Simulation summary

compound; symmetry; system; theory; remark; result
tetragonal MgCdSi2P4; I-4; electron transport; r2SCAN + spin-orbit coupling; -; "thermoelectric power at 300 K and a carrier density of 1e+18 cm⁻³ -378 μV K⁻¹; thermoelectric power at 300 K and a carrier density of 1e+19 cm⁻³ -190 μV K⁻¹; thermoelectric power at 300 K and a carrier density of 1e+20 cm⁻³ -63 μV K⁻¹; thermoelectric power at 300 K and a carrier density of 1e+21 cm⁻³ -32 μV K⁻¹"
alpha-LiAlH4; -; electron transport; r2SCAN + spin-orbit coupling; -; "thermoelectric power at 300 K and a carrier density of 1e+18 cm⁻³ -533 μV K⁻¹; thermoelectric power at 300 K and a carrier density of 1e+19 cm⁻³ -337 μV K⁻¹; thermoelectric power at 300 K and a carrier density of 1e+20 cm⁻³ -167 μV K⁻¹; thermoelectric power at 300 K and a carrier density of 1e+21 cm⁻³ -63 μV K⁻¹"
monoclinic SrAg2GeSe2S2; C2; electron transport; HSE06 + spin-orbit coupling; -; "thermoelectric power at 300 K and a carrier density of 1e+18 cm⁻³ -316 μV K⁻¹; thermoelectric power at 300 K and a carrier density of 1e+19 cm⁻³ -142 μV K⁻¹; thermoelectric power at 300 K and a carrier density of 1e+20 cm⁻³ -63 μV K⁻¹"
trigonal AlGeTe3; P-31m; electron transport; HSE06 + spin-orbit coupling; -; "thermoelectric power at 300 K and a carrier density of 1e+18 cm⁻³ -459 μV K⁻¹; thermoelectric power at 300 K and a carrier density of 1e+19 cm⁻³ -282 μV K⁻¹; thermoelectric power at 300 K and a carrier density of 1e+20 cm⁻³ -171 μV K⁻¹; thermoelectric power at 300 K and a carrier density of 1e+21 cm⁻³ -59 μV K⁻¹"
rhombohedral ScF3; R-3c; hole-type charge carriers; r2SCAN + spin-orbit coupling; The holes are so heavy that they may hop rather than move in bands, which the calculation assumes; "thermoelectric power at 300 K and a carrier density of 1e+18 cm⁻³ 838 μV K⁻¹; thermoelectric power at 300 K and a carrier density of 1e+19 cm⁻³ 640 μV K⁻¹; thermoelectric power at 300 K and a carrier density of 1e+20 cm⁻³ 441 μV K⁻¹; thermoelectric power at 300 K and a carrier density of 1e+21 cm⁻³ 244 μV K⁻¹"
orthorhombic CoPS; Pbca; hole-type charge carriers; HSE06 + spin-orbit coupling; -; "thermoelectric power at 300 K and a carrier density of 1e+18 cm⁻³ 515 μV K⁻¹; thermoelectric power at 300 K and a carrier density of 1e+19 cm⁻³ 319 μV K⁻¹; thermoelectric power at 300 K and a carrier density of 1e+20 cm⁻³ 140 μV K⁻¹; thermoelectric power at 300 K and a carrier density of 1e+21 cm⁻³ 37 μV K⁻¹"
cubic Rb2LiDyBr6; Fm-3m; electron transport; r2SCAN + spin-orbit coupling; -; "thermoelectric power at 300 K and a carrier density of 1e+18 cm⁻³ -614 μV K⁻¹; thermoelectric power at 300 K and a carrier density of 1e+19 cm⁻³ -417 μV K⁻¹; thermoelectric power at 300 K and a carrier density of 1e+20 cm⁻³ -231 μV K⁻¹; thermoelectric power at 300 K and a carrier density of 1e+21 cm⁻³ -98 μV K⁻¹"
trigonal Sc2In4O9; P-3c1; electron transport; HSE06 + spin-orbit coupling; -; "thermoelectric power at 300 K and a carrier density of 1e+18 cm⁻³ -349 μV K⁻¹; thermoelectric power at 300 K and a carrier density of 1e+19 cm⁻³ -164 μV K⁻¹; thermoelectric power at 300 K and a carrier density of 1e+20 cm⁻³ -49 μV K⁻¹"
monoclinic AsTeSe; C2/m; hole-type charge carriers; r2SCAN + spin-orbit coupling; The undoped crystal's own electrons and holes change the coefficient by 10 μV/K or more up to 10¹⁹ per cm³ at 600 K and up to 10¹⁹ at 900 K, and the second set's often at heavier doping and lower temperature too. Those values hang on the gap, and on giving electrons and holes the same relaxation time. r2SCAN usually makes a gap too narrow. HSE06 gives these bands a gap of 0.43 eV; "thermoelectric power at 300 K and a carrier density of 1e+18 cm⁻³ 272 μV K⁻¹; thermoelectric power at 300 K and a carrier density of 1e+19 cm⁻³ 144 μV K⁻¹; thermoelectric power at 300 K and a carrier density of 1e+20 cm⁻³ 123 μV K⁻¹; thermoelectric power at 300 K and a carrier density of 1e+21 cm⁻³ 26 μV K⁻¹"
monoclinic C2H6Ag2N12; C2/c; electron transport; r2SCAN + spin-orbit coupling; "The undoped crystal's own electrons and holes change the coefficient by 10 μV/K or more up to 10¹⁹ per cm³ at 600 K and up to 10²⁰ at 900 K, and the second set's often at heavier doping and lower temperature too. Those values, of which some even have their sign reversed, hang on the gap, and on giving electrons and holes the same relaxation time. r2SCAN usually makes a gap too narrow. HSE06 gives these bands a gap of 1.70 eV; The electrons are so heavy that they may hop rather than move in bands, which the calculation assumes"; "thermoelectric power at 300 K and a carrier density of 1e+18 cm⁻³ -738 μV K⁻¹; thermoelectric power at 300 K and a carrier density of 1e+19 cm⁻³ -540 μV K⁻¹; thermoelectric power at 300 K and a carrier density of 1e+20 cm⁻³ -341 μV K⁻¹; thermoelectric power at 300 K and a carrier density of 1e+21 cm⁻³ -139 μV K⁻¹"
hexagonal MoN2; P63/mmc; hole-type charge carriers; r2SCAN + spin-orbit coupling; The undoped crystal's own electrons and holes change the coefficient by 10 μV/K or more up to 10¹⁸ per cm³ at 900 K, and the second set's often at heavier doping and lower temperature too. Those values hang on the gap, and on giving electrons and holes the same relaxation time. r2SCAN usually makes a gap too narrow. HSE06 gives these bands a gap of 1.50 eV; "thermoelectric power at 300 K and a carrier density of 1e+18 cm⁻³ 474 μV K⁻¹; thermoelectric power at 300 K and a carrier density of 1e+19 cm⁻³ 282 μV K⁻¹; thermoelectric power at 300 K and a carrier density of 1e+20 cm⁻³ 130 μV K⁻¹; thermoelectric power at 300 K and a carrier density of 1e+21 cm⁻³ 41 μV K⁻¹"
anhydrite (CaSO4); Cmcm; hole-type charge carriers; r2SCAN + spin-orbit coupling; -; "thermoelectric power at 300 K and a carrier density of 1e+18 cm⁻³ 713 μV K⁻¹; thermoelectric power at 300 K and a carrier density of 1e+19 cm⁻³ 515 μV K⁻¹; thermoelectric power at 300 K and a carrier density of 1e+20 cm⁻³ 319 μV K⁻¹; thermoelectric power at 300 K and a carrier density of 1e+21 cm⁻³ 148 μV K⁻¹"